First-principles data

WGeSi in Cmmm, (100) surface, 7.0 Å film by PBE -> average nearest-neighbour interatomic distance 2.562 Å, slab thickness between the outermost nuclei 5.099 Å, minimum interatomic distance 2.499 Å
rhombohedral PdMgO2 in R-3m, No. 166, (10-10) surface, 3.5 Å film by PBEsol -> average nearest-neighbour interatomic distance 1.998 Å, slab thickness between the outermost nuclei 2.775 Å, minimum interatomic distance 1.966 Å
aluminum antimonide (AlSb), (110) surface, 6.5 Å film by PBEsol -> average nearest-neighbour interatomic distance 2.661 Å, slab thickness between the outermost nuclei 4.880 Å, minimum interatomic distance 2.653 Å
WReMoS3Se3, sheet by PBEsol -> average nearest-neighbour interatomic distance 2.412 Å, vertical distance between the top and bottom atoms 3.349 Å, unit cell dimension a 3.188 Å, b-axis length 16.87 Å, mean bond length at the Mo site for 6-fold coordination 2.443 Å, mean bond length at the Re site for 6-fold coordination 2.476 Å
tetragonal Tl2Au in I4/mcm, No. 140, (101) surface, 8.9 Å film by PBEsol -> average nearest-neighbour interatomic distance 2.882 Å, slab thickness between the outermost nuclei 7.611 Å, minimum interatomic distance 2.790 Å
WHfC, (11-20)-oriented slab, about 8 Å thick, with V for the outermost Hf by PBE -> average nearest-neighbour interatomic distance 2.093 Å, vertical distance between the top and bottom atoms 6.184 Å, distance from a substituted site to the nearest host atom in the film 2.016 Å
rock-salt LaSe in Fm-3m, (001) surface, 12.2 Å film by PBE -> average nearest-neighbour interatomic distance 2.997 Å, slab thickness between the outermost nuclei 9.484 Å, minimum interatomic distance 2.932 Å
hexagonal MoVN2 in P-6m2, No. 187, (11-20) surface, 4.2 Å film by PBEsol -> average nearest-neighbour interatomic distance 1.989 Å, slab thickness between the outermost nuclei 2.677 Å, minimum interatomic distance 1.924 Å
indium (In), (001)-oriented slab, about 7 Å thick, with Al for the outermost In by PBEsol -> average nearest-neighbour interatomic distance 2.790 Å, vertical distance between the top and bottom atoms 3.892 Å, distance from a substituted site to the nearest host atom in the film 2.790 Å
alpha-gallia, (0001) surface, 9.0 Å film by PBEsol -> average nearest-neighbour interatomic distance 1.880 Å, slab thickness between the outermost nuclei 6.843 Å, minimum interatomic distance 1.782 Å
monoclinic AgLi2Br3 in C2/m, No. 12, (010) surface, 6.0 Å film by PBE -> average nearest-neighbour interatomic distance 2.619 Å, slab thickness between the outermost nuclei 3.943 Å, minimum interatomic distance 2.477 Å
tetragonal Fe2RbAs2 in I4/mmm, No. 139, (101) surface, 3.6 Å film by PBEsol -> average nearest-neighbour interatomic distance 2.538 Å, slab thickness between the outermost nuclei 2.689 Å, minimum interatomic distance 2.304 Å
NiAs-type chromium antimonide, (10-10) surface, 10.1 Å film by LDA -> average nearest-neighbour interatomic distance 2.640 Å, slab thickness between the outermost nuclei 9.008 Å, minimum interatomic distance 2.631 Å
hexagonal Y2Ca2CAs2 in P-6m2, No. 187, (11-20) surface, 4.2 Å film by PBEsol -> average nearest-neighbour interatomic distance 2.554 Å, slab thickness between the outermost nuclei 2.474 Å, minimum interatomic distance 2.244 Å
Sn3SeTe2 in P-3m1, (10-10) surface, 3.8 Å film by PBEsol -> average nearest-neighbour interatomic distance 2.849 Å, slab thickness between the outermost nuclei 2.172 Å, minimum interatomic distance 2.795 Å
tetragonal Pb2Pd in I4/mcm, No. 140, (101) surface, 11.3 Å film by PBE -> average nearest-neighbour interatomic distance 2.897 Å, slab thickness between the outermost nuclei 9.666 Å, minimum interatomic distance 2.788 Å